Task: estimate the HSE06 on r2SCAN geometries result for an O atom (bonded to 3 In; to 4 In without the defect; 2.90 Å from the defect) at an O vacancy with one H 2.1 Å away (charge -1; as H on metal; the missing O was bonded to 2 In and 2 Zn; the metals nearest to the vacant site are Zn at 1.7 Å, In at 2.0 Å, Zn at 2.3 Å, In at 2.6 Å and Zn at 2.6 Å) in amorphous oxide of In and Zn in the atomic ratio 1:3 (remark: such values missed their lab check; a learned potential made the glass; it may ionize in a larger cell; metals trap two of the electrons, and in HSE06 such forms are almost never as stable as charge +1).
Answer: ¹⁷O quadrupolar coupling constant C_Q 4.59 MHz

Task: estimate the DFT-r2SCAN result for an O atom (bonded to 2 Ga and 1 Zn; 3.62 Å from the defect) at an O vacancy holding one H (charge -1; as H on metal; the missing O was bonded to 2 Ga and 2 Zn; nearest metals Ga at 1.8 Å, Zn at 2.2 Å, Ga at 2.4 Å, Zn at 3.3 Å and Ga at 3.6 Å) in amorphous In-Ga-Zn-O (In:Ga:Zn = 1:3:2) (remark: such values missed their lab check; a learned potential made the glass; metals trap two of the electrons, and in HSE06 such forms are almost never as stable as charge +1).
Answer: ¹⁷O quadrupolar coupling constant C_Q 4.41 MHz and quadrupole asymmetry parameter η 0.15

Task: estimate the HSE06 on r2SCAN geometries result for an O atom (bonded to 2 In and 2 Zn; 2.92 Å from the defect) at an O vacancy (charge 0; the missing O was bonded to 1 In and 2 Zn; nearest metals Zn at 1.7 Å, In at 1.8 Å, Zn at 2.4 Å, In at 3.5 Å and In at 3.5 Å) in amorphous oxide of In and Zn in the atomic ratio 2:1 (remark: such values missed their lab check; a learned potential made the glass; includes a lasting rearrangement of the glass).
Answer: ¹⁷O quadrupolar coupling constant C_Q 3.39 MHz

Task: estimate the DFT-r2SCAN result for an O atom (bonded to 1 In and 3 Zn; 2.68 Å from the defect) at an O vacancy (charge +2; the missing O was bonded to 4 Zn; nearest metals Zn at 2.0 Å, Zn at 2.4 Å, Zn at 2.8 Å, Zn at 2.8 Å and Zn at 3.1 Å) in amorphous oxide of In and Zn in the atomic ratio 1:2 (remark: such values missed their lab check; a learned potential made the glass; includes a lasting rearrangement of the glass).
Answer: ¹⁷O quadrupolar coupling constant C_Q 1.95 MHz and quadrupole asymmetry parameter η 0.37

Task: estimate the LAK on r2SCAN geometries result for an O atom (bonded to 4 Zn; 3.14 Å from the defect) at interstitial H (charge +1; as a hydroxyl; nearest metals Zn at 2.3 Å, Zn at 2.4 Å, Zn at 2.6 Å, Zn at 2.7 Å and Zn at 2.8 Å) in amorphous oxide of In and Zn in the atomic ratio 1:5 (remark: such values missed their lab check; a learned potential made the glass; includes a lasting rearrangement of the glass).
Answer: ¹⁷O quadrupolar coupling constant C_Q -3.22 MHz

Task: estimate the HSE06 on r2SCAN geometries result for an O atom (of a hydroxyl; neighbours Zn at 1.98 Å (which has 4 O), Zn at 2.10 Å (3 O), In at 2.44 Å (5 O); H at 0.976 Å; 0.98 Å from the defect) at two interstitial H from a split H2 (charge 0; as one H on metal and a hydroxyl; the metals nearest to either H are In at 1.7 Å, Zn at 2.4 Å, Zn at 2.4 Å, In at 2.8 Å and Zn at 3.4 Å) in low-density a-InGaZnO4 model with ρ = 4.75 g·cm⁻³ (remark: such values missed their lab check; a learned potential made the glass; the structure isn't a minimum in HSE06).
Answer: ¹⁷O quadrupolar coupling constant C_Q -5.76 MHz and quadrupole asymmetry parameter η 0.36

Task: estimate the HSE06 on r2SCAN geometries result for an O atom (bonded to 4 In; 3.49 Å from the defect) at interstitial H (charge -1; as H on metal; nearest metals In at 1.8 Å, In at 2.1 Å, Ga at 2.7 Å, Ga at 2.8 Å and In at 3.2 Å) in amorphous In-Ga-Zn oxide (In:Ga:Zn = 2:3:1) (remark: such values missed their lab check; a learned potential made the glass; the structure isn't a minimum in HSE06; usually not the lowest form at this charge; includes a lasting rearrangement of the glass; the sign means little, as η is near 1).
Answer: ¹⁷O quadrupolar coupling constant C_Q 1.94 MHz

Q: What does DFT-r2SCAN give for an O atom (bonded to 1 In and 2 Ga; 3.84 Å from the defect) (the lower in coupling of 2 such) at an O vacancy (charge +2; the missing O was bonded to 1 In and 2 Ga; nearest metals Ga at 2.0 Å, Ga at 2.1 Å, In at 2.2 Å, Ga at 3.3 Å and Ga at 3.5 Å) in amorphous oxide of In and Ga in the atomic ratio 1:2 (remark: such values missed their lab check; a learned potential made the glass; the sign means little, as η is near 1)?
A: The ¹⁷O quadrupolar coupling constant C_Q is 2.51 MHz and the quadrupole asymmetry parameter η is 0.97.